Computed values

crystal	space group	method	result
Tl2W3MoO12	C2/m	r2SCAN+U shifted to the HSE06 gap	calculated onset above band gap 0.60 eV; onset of direct absorption at 10 per μm 3.52 eV; direct absorption at 589 nm 3.9 per μm; efficiency of an ideal solar cell 0.5 μm thick by direct absorption 16.4 %
Na3Bi2ScO6	C2/m	r2SCAN shifted to the HSE06 gap+SOC	calculated onset above band gap 0.66 eV; onset of direct absorption at 10 per μm 3.21 eV; direct absorption at 589 nm 0.00 per μm; efficiency of an ideal solar cell 0.5 μm thick by direct absorption 4.0 %
SrAg2GeSe2S2	C2	r2SCAN shifted to the HSE06 gap	calculated onset above band gap 1.34 eV; onset of direct absorption at 10 per μm 3.12 eV; direct absorption at 589 nm 0.46 per μm; efficiency of an ideal solar cell 0.5 μm thick by direct absorption 9.3 %
BaAg2SnTe3Se	P1	r2SCAN+rVV10 shifted to the HSE06 gap	calculated onset above band gap 0.76 eV; onset of direct absorption at 10 per μm 2.02 eV; direct absorption at 589 nm 12 per μm; efficiency of an ideal solar cell 0.5 μm thick by direct absorption 14.9 %
Na2GeSe3	P2_1/c	r2SCAN+rVV10 shifted to the HSE06 gap	calculated onset above band gap 0.09 eV; onset of direct absorption at 10 per μm 3.21 eV; direct absorption at 589 nm 0.00 per μm; efficiency of an ideal solar cell 0.5 μm thick by direct absorption 7.4 %
Ca3Hf3MoN8	R-3m	r2SCAN shifted to the HSE06 gap	calculated onset above band gap 0.44 eV; onset of direct absorption at 10 per μm 2.10 eV; direct absorption at 589 nm 10 per μm; efficiency of an ideal solar cell 0.5 μm thick by direct absorption 20.9 %
LaPoF	P6_3/mmc	r2SCAN shifted to the HSE06 gap+SOC	calculated onset above band gap 0.18 eV; onset of direct absorption at 10 per μm 2.20 eV; direct absorption at 589 nm 7.4 per μm; efficiency of an ideal solar cell 0.5 μm thick by direct absorption 17.3 %
ThPoO	P4/nmm	r2SCAN+rVV10 shifted to the HSE06 gap	calculated onset above band gap 0.20 eV; onset of direct absorption at 10 per μm 2.32 eV; direct absorption at 589 nm 8.3 per μm; efficiency of an ideal solar cell 0.5 μm thick by direct absorption 26.9 %
BiSc3S6	P2_1/m	r2SCAN shifted to the HSE06 gap+SOC	calculated onset above band gap 0.11 eV; onset of direct absorption at 10 per μm 2.66 eV; direct absorption at 589 nm 0.00 per μm; efficiency of an ideal solar cell 0.5 μm thick by direct absorption 16.2 %
GeI2	R-3m	r2SCAN+rVV10 shifted to the HSE06 gap	calculated onset above band gap 0.22 eV; onset of direct absorption at 10 per μm 3.06 eV; direct absorption at 589 nm 0.00 per μm; efficiency of an ideal solar cell 0.5 μm thick by direct absorption 7.4 %
Sr5GeBi2	Pnma	r2SCAN shifted to the HSE06 gap+SOC	calculated onset above band gap 0.15 eV; onset of direct absorption at 10 per μm 1.34 eV; direct absorption at 589 nm 39 per μm; efficiency of an ideal solar cell 0.5 μm thick by direct absorption 9.3 %
Ca3V2O7	Cm	r2SCAN+U shifted to the HSE06 gap	calculated onset above band gap 0.17 eV; onset of direct absorption at 10 per μm 2.48 eV; direct absorption at 589 nm 0.012 per μm; efficiency of an ideal solar cell 0.5 μm thick by direct absorption 16.8 %
AsSeCl	P3m1	r2SCAN+rVV10 shifted to the HSE06 gap	calculated onset above band gap 0.13 eV; onset of direct absorption at 10 per μm 2.32 eV; direct absorption at 589 nm 3.4 per μm; efficiency of an ideal solar cell 0.5 μm thick by direct absorption 24.2 %
CuIn2S4	Imma	r2SCAN shifted to the HSE06 gap	calculated onset above band gap 0.10 eV; onset of direct absorption at 10 per μm 1.62 eV; direct absorption at 589 nm 28 per μm; efficiency of an ideal solar cell 0.5 μm thick by direct absorption 28.9 %
TaTe4I	P-1	r2SCAN+rVV10 shifted to the HSE06 gap	calculated onset above band gap 0.15 eV; onset of direct absorption at 10 per μm 1.01 eV; direct absorption at 589 nm 32 per μm; efficiency of an ideal solar cell 0.5 μm thick by direct absorption 20.5 %
CsAs2Se3	Pnma	r2SCAN+rVV10 shifted to the HSE06 gap	calculated onset above band gap 0.18 eV; onset of direct absorption at 10 per μm 2.47 eV; direct absorption at 589 nm 0.00 per μm; efficiency of an ideal solar cell 0.5 μm thick by direct absorption 15.8 %
La2GeAt2	R-3m	r2SCAN+rVV10 shifted to the HSE06 gap	calculated onset above band gap 0.07 eV; onset of direct absorption at 10 per μm 0.80 eV; direct absorption at 589 nm 20 per μm; efficiency of an ideal solar cell 0.5 μm thick by direct absorption 21.1 %
LaNbNi2Sn2	Pmn2_1	r2SCAN shifted to the HSE06 gap	calculated onset above band gap 0.18 eV; onset of direct absorption at 10 per μm 0.94 eV; direct absorption at 589 nm 60 per μm; efficiency of an ideal solar cell 0.5 μm thick by direct absorption 8.2 %
orthorhombic SiP	Cmc21	r2SCAN+rVV10 shifted to the HSE06 gap	calculated onset above band gap 0.72 eV; onset of direct absorption at 10 per μm 3.13 eV; direct absorption at 589 nm 0.16 per μm; efficiency of an ideal solar cell 0.5 μm thick by direct absorption 11.5 %
Ag2ZnAuCl6	P1	r2SCAN+rVV10 shifted to the HSE06 gap	calculated onset above band gap 0.04 eV; onset of direct absorption at 10 per μm 1.74 eV; direct absorption at 589 nm 0.00 per μm; efficiency of an ideal solar cell 0.5 μm thick by direct absorption 13.9 %
CsPdUS3	Cmcm	r2SCAN+rVV10 shifted to the HSE06 gap	calculated onset above band gap 0.19 eV; onset of direct absorption at 10 per μm 1.32 eV; direct absorption at 589 nm 23 per μm; efficiency of an ideal solar cell 0.5 μm thick by direct absorption 26.3 %
InTiVI6	C2	r2SCAN+U+rVV10 shifted to the HSE06 gap	calculated onset above band gap 0.25 eV; onset of direct absorption at 10 per μm 1.87 eV; direct absorption at 589 nm 8.6 per μm; efficiency of an ideal solar cell 0.5 μm thick by direct absorption 24.7 %
Li3Ni2OsO6	C2/m	r2SCAN+U shifted to the HSE06 gap	calculated onset above band gap 0.11 eV; onset of direct absorption at 10 per μm 3.21 eV; direct absorption at 589 nm 0.00 per μm; efficiency of an ideal solar cell 0.5 μm thick by direct absorption 7.6 %
RbSc5S8	C2/m	r2SCAN shifted to the HSE06 gap	calculated onset above band gap 0.53 eV; onset of direct absorption at 10 per μm 3.37 eV; direct absorption at 589 nm 0.00 per μm; efficiency of an ideal solar cell 0.5 μm thick by direct absorption 4.6 %
KNaWCl6	P-31c	r2SCAN+U+rVV10 shifted to the HSE06 gap	calculated onset above band gap 0.22 eV; onset of direct absorption at 10 per μm 3.17 eV; direct absorption at 589 nm 0.00 per μm; efficiency of an ideal solar cell 0.5 μm thick by direct absorption 9.7 %
K2SrPaS4	P2/m	r2SCAN+rVV10 shifted to the HSE06 gap	calculated onset above band gap 0.19 eV; onset of direct absorption at 10 per μm 4.86 eV; direct absorption at 589 nm 0.00 per μm; efficiency of an ideal solar cell 0.5 μm thick by direct absorption 13.7 %
Sr3AsBrCl2	P4/mmm	r2SCAN+rVV10 shifted to the HSE06 gap	calculated onset above band gap 0.09 eV; onset of direct absorption at 10 per μm 2.80 eV; direct absorption at 589 nm 0.00 per μm; efficiency of an ideal solar cell 0.5 μm thick by direct absorption 15.1 %
YTh3O8	C2/m	r2SCAN shifted to the HSE06 gap	calculated onset above band gap 0.17 eV; onset of direct absorption at 10 per μm 2.20 eV; efficiency of an ideal solar cell 0.5 μm thick by direct absorption 19.4 %
CaMgIn4S8	R3m	r2SCAN shifted to the HSE06 gap	calculated onset above band gap 0.42 eV; onset of direct absorption at 10 per μm 3.13 eV; direct absorption at 589 nm 1.7 per μm; efficiency of an ideal solar cell 0.5 μm thick by direct absorption 17.7 %
LiPb2NiO6	P1	r2SCAN+U shifted to the HSE06 gap	calculated onset above band gap 0.36 eV; onset of direct absorption at 10 per μm 2.74 eV; direct absorption at 589 nm 7.0 per μm; efficiency of an ideal solar cell 0.5 μm thick by direct absorption 24.2 %
C11H18Cl3N2NbO2	P-1	r2SCAN+rVV10 shifted to the HSE06 gap	calculated onset above band gap 1.38 eV; onset of direct absorption at 10 per μm 3.83 eV; direct absorption at 589 nm 0.00 per μm; efficiency of an ideal solar cell 0.5 μm thick by direct absorption 2.1 %
Sr8Mg3FeMo4O24	C2/m	r2SCAN+U shifted to the HSE06 gap	calculated onset above band gap 0.18 eV; onset of direct absorption at 10 per μm 1.36 eV; direct absorption at 589 nm 0.19 per μm; efficiency of an ideal solar cell 0.5 μm thick by direct absorption 18.8 %